With HSEsol, we obtain for NbBSe in R-3m a calculated E_gap of 0.00 eV.

With SevenNet-l3i5 (machine-learned potential), we obtain for Sc4P2SbAsO16 in Immm ([010] axis strained uniaxially by +2.4%) a mean atomic volume of 10.9 Å3/atom.